First-principles data

PBE run on PbZn3S4 (space group R3m, No. 160), using the PbCd3S4 cell parameters finished: mean distance to the nearest neighbour = 2.572 Å, mean distance from the Zn site to its 4 nearest neighbours = 2.536 Å
r²SCAN+rVV10 run on PbGeSe2 (space group P4mm, No. 99) finished: formation energy = -0.23 eV/atom
LDA run on boehmite (HAlO2) (space group Cmc2_1, No. 36), -0.8% (010) biaxial strain finished: calculated band gap = 5.31 eV
LDA run on CdZnS2 (space group P-4m2, No. 115), using the CdZnSe2 cell parameters finished: bulk modulus = 38 GPa
GW (G0W0 from PBE) run on InGaSe2 (space group P-6m2, No. 187) finished: calculated smallest direct gap = 1.221 eV
PBEsol run on ScSbTe3, two-dimensional structure finished: ionization energy = 5.23 eV
revPBE run on BaSrTi2O6 (space group P4/mmm), -1.2% biaxial strain in the (100) plane (remark: doubtful) finished: hole mass (harmonic mean over directions) = 1.191 m_e
PBE run on germanium(II) sulfide, two-dimensional structure finished: calculated band gap = 1.73 eV
PBEsol run on FeCoPt2 (space group Pmmm, No. 47) finished: lattice constant a = 2.672 Å, lattice constant b = 3.685 Å, lattice constant c = 5.357 Å, density = 15.90 g/cm³, mean distance to the nearest neighbour = 2.637 Å
PBE run on InGaSSe, two-dimensional structure, in-plane εxx = εyy = +1% (remark: doubtful) finished: ionization energy = 6.15 eV
WC run on InBPAs (space group Pm, No. 6) (remark: doubtful) finished: density of states within about 0.2 eV of the Fermi level = 0.053 states/eV per atom
PBE+D3(BJ) run on SnBiBr (space group P3m1, No. 156) finished: calculated band gap = 0.00 eV